{"formula": "zirconium tin tungsten nitride (ZrSnW₂N₆)", "sg": "R3", "case": "element: Sn", "xc": "r2SCAN+rVV10, calibrated", "¹¹⁹Sn isomer shift [mm/s]": 1.71}